First-principles data

| crystal | case | method | remark | binding energy between defect and domain wall, E_b > 0 for attraction [eV] | absolute difference in defect energy between the two domains [eV] |
|---|---|---|---|---|---|
| Mg-for-Ga substitution at the (10-10) 180° domain wall of wurtzite-structure GaN | the zigzag inversion boundary IDB*, charge -1, one defect per 99 Å² of wall | r²SCAN+rVV10 | not checked against measurements; uncorrected for its images' field, which can attract the wall | 0.101 | 0.000 |